Calculated properties

SiC (silicon carbide) (space group No. 186), Li interstitial at the C-core 30° basal Shockley partial dislocation, 4H polytype, Burgers vector 1/3⟨1-100⟩, line along ⟨11-20⟩, glide plane (0001), core structure: glide set, with its core atoms paired along the line, one defect per 12.3 Å of line by HSE06 on r2SCAN geometries (remark: the same calculation in r2SCAN missed its lab check in Si) => defect–dislocation binding energy for q = +1, positive for attraction 0.50 eV